{"compound": "monoclinic hafnium dioxide", "space_group": "P2₁/c", "system": "Ag replacing Hf (AgHf), spin-polarized, total moment 1 μB at charge state 0 and 0 μB at charge state -1", "method": "r²SCAN", "remark": "one charge is never the lowest (negative U); from an extrapolated curve; such values missed their lab check", "relaxation energy (charge 0, from the geometry of charge -1) [eV]": 0.91, "Huang Rhys factor (charge 0, from the geometry of charge -1)": 28}
{"compound": "4H-carborundum", "system": "Pt replacing Si (PtSi), h configuration on the Si sublattice, M(q = +2) = 0 μ_B, M(q = +1) = 1 μ_B", "method": "r²SCAN", "remark": "such values missed their lab check", "relaxation energy (charge +2, from the geometry of charge +1) [eV]": 0.25, "Huang Rhys factor (charge +2, from the geometry of charge +1)": 3.7, "effective phonon energy (charge +2, along the +2/+1 configuration coordinate) [meV]": 54, "relaxation energy (charge +1, from the geometry of charge +2) [eV]": 0.26, "Huang Rhys factor (charge +1, from the geometry of charge +2)": 3.8, "effective phonon energy (charge +1, along the +2/+1 configuration coordinate) [meV]": 57}
{"compound": "elemental silicon", "system": "Li–vacancy complex (Liᵢ–V_Si), spin-polarized, total moment 2 μB at charge state -1 and 1 μB at charge state -2", "method": "r²SCAN", "remark": "the spin is unsure; one charge would lose its carrier to a band; such values missed their lab check", "relaxation energy (charge -1, from the geometry of charge -2) [eV]": 0.10, "Huang Rhys factor (charge -1, from the geometry of charge -2)": 4.6, "effective phonon energy (charge -1, along the -1/-2 configuration coordinate) [meV]": 22, "relaxation energy (charge -2, from the geometry of charge -1) [eV]": 0.11, "Huang Rhys factor (charge -2, from the geometry of charge -1)": 4.8, "effective phonon energy (charge -2, along the -1/-2 configuration coordinate) [meV]": 23}
{"compound": "α-aluminium oxide", "space_group": "R-3c", "system": "Rh replacing Al (RhAl), spin-polarized, total moment 1 μB at charge state +1 and 0 μB at charge state 0", "method": "HSE", "remark": "such values missed their lab check", "relaxation energy (charge +1, from the geometry of charge 0) [eV]": 0.93, "Huang Rhys factor (charge +1, from the geometry of charge 0)": 10, "effective phonon energy (charge +1, along the +1/0 configuration coordinate) [meV]": 82, "relaxation energy (charge 0, from the geometry of charge +1) [eV]": 0.96, "Huang Rhys factor (charge 0, from the geometry of charge +1)": 10, "effective phonon energy (charge 0, along the +1/0 configuration coordinate) [meV]": 83}
{"compound": "beta-trisilicon tetranitride", "space_group": "P6₃/m", "system": "Se replacing N (SeN), N site with Si coordination number 3 and average bond distance 1.73 Å, supercell moment 0 μB for charge +1, 1 μB for charge 0, metastable atomic arrangement for charge +1", "method": "HISS", "remark": "one charge is never the lowest (negative U); from an extrapolated curve; such values missed their lab check", "relaxation energy (charge 0, from the geometry of charge +1) [eV]": 2.21}
{"compound": "alpha-quartz SiO2", "space_group": "P3221", "system": "Cu on Si's site, net spin 2 μB at charge -1 and 1 μB at charge -2", "method": "r²SCAN", "remark": "such values missed their lab check", "relaxation energy (charge -1, from the geometry of charge -2) [eV]": 0.95, "Huang Rhys factor (charge -1, from the geometry of charge -2)": 23, "effective phonon energy (charge -1, along the -1/-2 configuration coordinate) [meV]": 30, "relaxation energy (charge -2, from the geometry of charge -1) [eV]": 0.97, "Huang Rhys factor (charge -2, from the geometry of charge -1)": 24, "effective phonon energy (charge -2, along the -1/-2 configuration coordinate) [meV]": 30}
{"compound": "gallium(III) nitride", "system": "Os replacing Ga (OsGa), spin-polarized, total moment 0 μB at charge state +1 and 1 μB at charge state 0", "method": "r²SCAN", "remark": "one charge would lose its carrier to a band; such values missed their lab check", "relaxation energy (charge +1, from the geometry of charge 0) [eV]": 0.65, "Huang Rhys factor (charge +1, from the geometry of charge 0)": 25, "effective phonon energy (charge +1, along the +1/0 configuration coordinate) [meV]": 22, "effective phonon energy (charge 0, along the +1/0 configuration coordinate) [meV]": 21, "emission width at 0 K (hole capture at charge 0) [eV]": 0.37}